Calculated properties

With MACE-MPA-0 (machine-learned potential), we obtain for rhombohedral LiBiPb2O6 (#146) a lowest ω_opt(Γ) (< 0 if imaginary) of 93.15 1/cm. Calculations on Ga4As3P (Cm) with DFT (LDA) yield an average electron effective mass of 0.06 mₑ. When GaP0.25As0.75 (alloy, F-43m) is measured, the electron mass is 0.15 m_e (5.7e+18 carriers per cm³, 300 K, n-type, reflectivity and Faraday rotation). With DFT (LDA), we obtain for rock-salt GeC (Fm-3m) a D(E) averaged from about 0.2 eV below to about 0.2 eV above EF of 0.431 states/eV per atom and an average Fermi velocity of 6.992 10⁵ m/s. Calculations on a sheet of BiSbSeTe2 (+4.5% uniaxial strain in its plane, at right angles to a shortest lattice vector, other dimensions held) with PBE0@PBE yield a computed smallest direct gap of 1.675 eV. With DFT-PBEsol, we obtain for tetragonal MnFePt2 (#123) (on the lattice of MnFeNi2) a maximum local spin moment of 2.011 Bohr magnetons. With GFN1-xTB (tight binding), we obtain for CoNi3Si8 (Pm-3m) (+6.75% shear strain between [001] and [110]) an energy relative to the unstrained structure of 7.351 meV atom⁻¹ and a shearing stress (τ) of 2.428 GPa. With DFT-PBE, we obtain for tetragonal ordered Hf0.75Zr0.25S2 (#111) a ΔHf of -1.39 eV per atom. Calculations on orthorhombic Ni2CuSn (#38) with DFT-PBE yield a ΔHf of -0.11 eV per atom. With DFT-PBE, we obtain for monoclinic Au5Ag (#10) (-1.2% biaxial strain in the (001) plane) a cell volume per atom of 17.8 Å³ per atom. With rSCAN, we obtain for LiCo6B4 (P-6m2) a D(E) averaged from about 0.4 eV below to about 0.4 eV above EF of 0.656 states/eV per atom, a spin polarization near the Fermi level of -30.61 % and a maximum local spin moment of 0.987 Bohr magnetons. Calculations on tetragonal NbRu with DFT-PBEsol yield a lowest ω_opt(Γ) (< 0 if imaginary) of 135.4 1/cm. Calculations on monoclinic Zr2NbV2Re (#12) (-1.5% biaxial strain in the (010) plane) with DFT-PBEsol yield a distance from Re to its farthest first-shell neighbor of 2.587 angstrom and a relative change in the (010) interplanar spacing of 1.788 %. Calculations on monoclinic Co7ZnO8 (#8) with PBE+U yield a ΔHf of -1.36 eV per atom. With DFT (r2SCAN), we obtain for orthorhombic Al4PAs2Sb (#25) (+3% biaxial strain in the (001) plane) (remark: doubtful) a harmonic mean of the directional hole effective masses of 0.409 mₑ. Calculations on Bi2TeSe (P3m1) with PBE0@PBE (remark: doubtful: the step to a band edge, which was taken from another method's bands, may not hold here) yield a computed band gap of 0.86 eV. With DFT-PBEsol, we obtain for monoclinic MnFe2Co (#12) a total magnetic moment per atom of 2.08 μ_B/atom.